Computed values

a (0 1 0)-oriented Sc$_{2}$Te$_{3}$ surface [P2$_{1}$/m] (10.1 Å thick layer) was studied in r2SCAN meta-GGA, where its theoretical energy gap equals 1.02 eV.

a (1 0 0)-oriented CrPtNi$_{3}$ surface [C2/m] (6.3 Å thick layer) was studied in WC (remark: doubtful), where its density of electronic states g(E) within roughly 0.2 eV on either side of the Fermi level equals 1.561 states/eV per atom.

Within DFT (PBEsol), Ba$_{2}$CrNbO$_{6}$ [Fm$\bar{3}$m] (remark: not the ground state) is found to have a compression modulus of 174 GPa.

A neutral Pd monovacancy (next to 8 Pd and 4 Zn) in Pd$_{8}$Zn$_{2}$As [Immm] (supercell of 33 atoms) was studied in HSE12, where its density of electronic states g(E) within roughly 0.4 eV on either side of the Fermi level equals 0.237 states/eV per atom.

KCrS$_{2}$O$_{8}$ [P$\bar{3}$] was studied in r2SCAN+rVV10, where its largest local spin magnetic moment μ$_{spin}$ equals 2.563 μB.

Bi incorporated on the Hf sublattice (site 2 of 2) in HfSnO$_{4}$ [Pmmm] (1 in every 4 substituted) was studied in r2SCAN meta-GGA (remark: doubtful), where its substitution energy equals 9.03 eV.

Within r2SCAN meta-GGA, a (1 1 0)-oriented Sr$_{4}$ZnIn$_{3}$ surface [P4/mmm] (8.3 Å thick layer) is found to have a workfunction of 3.09 eV.

Hf$_{2}$NbGe$_{2}$ [P4/mbm] was studied in DFT-LDA, where its density of electronic states g(E) within roughly 0.4 eV on either side of the Fermi level equals 0.503 states/eV per atom.

Ge substituting for Al in Ca3Al2Si2 [C2/m] (1 in 10) was studied in DFT (PBEsol), where its density of electronic states g(E) within roughly 0.4 eV on either side of the Fermi level equals 0.364 states/eV per atom.

The (001) surface of Pd2Al [Pnma] (7.8 Å film) was studied in r2SCAN+rVV10, where its density of electronic states g(E) within roughly 0.2 eV on either side of the Fermi level equals 0.344 states/eV per atom.

Si incorporated on the C sublattice in TiNb$_{3}$CN$_{3}$ [Pm$\bar{3}$m] (1 in every 4 substituted) was studied in OFR2, where its density of electronic states g(E) within roughly 0.4 eV on either side of the Fermi level equals 0.452 states/eV per atom.

Within LDA+U, SrCu$_{2}$O$_{3}$ [Cmmm] is found to have a density of electronic states g(E) within roughly 0.4 eV on either side of the Fermi level of 0.302 states/eV per atom.

Within HSE06 hybrid DFT, CoNi5Cu4 [P4/mmm] is found to have a density of electronic states g(E) within roughly 0.2 eV on either side of the Fermi level of 0.365 states/eV per atom, a spin polarization near the Fermi level of -43.33 % and a largest local spin magnetic moment μ$_{spin}$ of 2.250 μB.

Within DFT (PBEsol), Mg$_{4}$PbSe$_{5}$ [Imm2] is found to have a modulus of rigidity (Hill average) of 6.32 GPa, a Young's modulus (Voigt–Reuss–Hill average) of 18.07 GPa and a ν$_{H}$ of 0.429.

An atomically thin sheet of ordered WS$_{1.5}$Te$_{0.5}$ [C2/m] (layer count 1) was studied in r2SCAN+D3(BJ) (remark: doubtful), where its ionisation energy equals 5.97 eV.

Within PET-OMat-S+D3(BJ) (machine-learned potential), Al$_{2}$BAs$_{3}$ [Imm2] is found to have a formation energy from the elements of -0.16 eV/atom.